According to r2SCAN on HSE06 geometries, the Ga vacancy in wurtzite GaN (charge -2, spin 1/2, about Cs symmetry, nucleus: Ga with 4 N at 1.92 to 1.95 Å, 1.93 Å from the atom with the most spin) (remark: the isotropic part lacks core polarization; in a test radical the isotropic part was over 25% off the all-electron value) has a Fermi contact term for ⁶⁹Ga of -98.0 MHz and a ⁶⁹Ga anisotropic hyperfine parameter b (A∥ = a + 2b) of 3.04 MHz.

At the PBEsol ΔSCF on r2SCAN+rVV10 geometries level, a C atom (bonded to H and 2 C, and to Ru of the surface; one of 4 alike) of intact adsorbed MgCp2 on bare Ru(0001) (coverage 0.99 per nm²) (remark: not checked against measurements; partly dissociated, with a bond stretched by over 18%) shows a core-level C 1s binding-energy shift (relative to C bonded to H, 2 C and Mg in gaseous MgCp2, after adding the adsorbate-free surface's work function) of -0.76 eV.

At the LAK on r2SCAN geometries level, an O atom (bonded to 2 In, 1 Ga and 1 Zn; 3.24 Å from the defect) at an O vacancy holding one H (charge +1; as H on metal; the missing O was bonded to 2 Ga and 1 Zn; nearest metals Zn at 2.2 Å, Ga at 2.2 Å, Ga at 2.4 Å, Zn at 2.8 Å and Ga at 3.2 Å) in amorphous InGaZnO4 (remark: such values missed their lab check; a learned potential made the glass) shows a ¹⁷O C_Q of -3.00 MHz.

At the DFT (r2SCAN) level, an O atom (bonded to 1 In and 1 Ga; to 2 In and 1 Ga without the defect; 3.52 Å from the defect) at an O vacancy (charge 0; the missing O was bonded to 4 In; nearest metals In at 1.7 Å, In at 2.1 Å, In at 2.5 Å, In at 2.6 Å and Ga at 3.8 Å) in amorphous In-Ga-O with In:Ga = 1:1 (remark: not checked against measurements; a learned potential made the glass; includes a lasting rearrangement of the glass; with the core hole its sign may differ) shows an O 1s XPS binding energy shift (initial-state approximation) referenced to the mean of all O sites in the defect-free film of -1.13 eV and an initial-state chemical shift of the O 1s XPS binding energy from the same atom's defect-free value of -0.32 eV.

At the PBEsol ΔSCF on HSE06 geometries level, an Al atom (bonded to 5 O at 1.82 to 1.87 Å; 4.0 Å into the amorphous Al2O3 from the interface) in a stack of cation-terminated In0.5Ga0.5As(001)/Al2O3 heterostructure (remark: atoms' shifts narrowly missed their lab check; one small model of the interface; the alloy is an ordered stand-in; the frozen core made Al's shifts 12% off in test molecules) shows an Al 2p XPS peak shift towards higher binding energy from the average position inside the amorphous Al2O3 of -0.22 eV, an initial-state Al 2p CLS (vs. a-Al2O3 interior average) of -0.22 eV and a ΔBE(Al 2p) from final-state screening (vs. a-Al2O3 interior average) of 0.00 eV.

At the r2SCAN+rVV10 level, the reaction C5H7O2* + H* → Hacac at a full inhibitor layer of acetylacetone (enol) (bound by Hacac + OH* → C5H7O2* + H2O; 3.3 per nm²) on amorphous HfO2 film surface with an areal OH density of 6.7/nm² (simulation cell cross-section 1.19 nm²) (remark: one patch of a glass that a learned potential made) shows a H–O separation at the saddle point for the bond that forms of 1.00 Å, a d_TS(O–H) of the bond cleaved in the reaction of 1.83 Å, an O-Hf interatomic distance at the TS geometry (min. of 3 bonds broken in the reaction) of 2.23 Å, a longest oxygen–hafnium distance in the transition state among the 3 such bonds broken in the reaction of 3.56 Å, a lower limit of the transition-state imaginary frequency of 49 cm⁻¹ and a ΔZPE‡ of -0.03 eV.

According to r2SCAN+rVV10, one CO2 molecule in Si30C10O55H30 model of organosilicate glass (SiCOH) with a methyl-to-silicon ratio of 1:3 (energetically preferred site in one glass model, centered 2.32 Å from the nearest atom of the unperturbed network, closest approach O–H at 2.48 Å) (remark: not checked against measurements; the glass is a bond-switching model) has an incorporation energy relative to the isolated gas species (negative if bound) of -0.46 eV and a change in zero-point energy on dissolution of 0.03 eV.

According to rev-vdW-DF2, Al(hfac)I adsorbed on Al-terminated θ-CuAl2(001) (hfac: hexafluoroacetylacetonate) has a longest carbon-carbon bond length in the adsorbate of 1.53 Å and a longest intra-adsorbate C-F bond length of 1.37 Å.

At the DFT-LDA level, perovskite-phase KNbO3 ((001) film at +3% biaxial strain, space group Amm2, pseudocubic axes a ≤ b, single domain at 0 K and fixed strain) (remark: the same calculation in r2SCAN+rVV10 missed its lab check; the cell is polar, so this may be a frozen ferroelectric's response) shows a relative permittivity normal to the film between −1 and +1 MV/cm of 49.8, an out-of-plane induced polarization at 1 MV/cm of 4.32 μC/cm2 and a capacitive energy density at 1 MV/cm (E ⊥ film plane) of 2.16 J/cm³.

At the r2SCAN+rVV10 level, polar orthorhombic (Pca21) ZrO2 with Y on 6.25% of the cation sites and compensating vacancies on 1.56% of the O sites (in-plane cell vectors of the polar phase's (111) plane scaled by +1% biaxial strain, own orientation of lowest energy, one special quasi-random Zr30Y2O63 cell) (remark: not checked against measurements) shows a pseudocubic lattice parameter, shortest axis of 5.097 Å, an intermediate axis length of the pseudocubic unit cell of 5.131 Å and a largest pseudocubic lattice parameter of 5.298 Å.

At the ωB97X-D3(BJ) level, the gas-phase ligand exchange Ru(EtCp)2 + Al(CH3)3 → Ru(EtCp)(CH3) + Al(EtCp)(CH3)2 shows an entropy change at 298 K and 1 bar from the separated reactants to the singlet activated complex of step 2 of 2 of -196.0 J/(mol K) and a ΔZPE‡ relative to separated reactants (singlet path, step 2 of 2) of 4.2 kJ mol⁻¹.

At the HISS level, a W dopant on a Hf site in ordered Hf0.5Zr0.5O2 (Pc, #7) (total spin moment of 1 μB in the -5 charge state and 0 μB in the -6 charge state) (remark: one charge is never the lowest (negative U); the same atoms are lower as another defect; a lower electronic state was found; an unsure charge correction; such values missed their lab check) shows a relaxation energy in charge state -5, from the equilibrium geometry of charge state -6 of 1.13 eV, a Huang-Rhys parameter for charge state -5, from the relaxed geometry of charge state -6 of 48, a 1D effective phonon energy ħΩ, charge -5, -5/-6 CCD of 19 meV, a relaxation energy in charge state -6, from the equilibrium geometry of charge state -5 of 1.23 eV, a Huang-Rhys parameter for charge state -6, from the relaxed geometry of charge state -5 of 39 and a 1D effective phonon energy ħΩ, charge -6, -5/-6 CCD of 26 meV.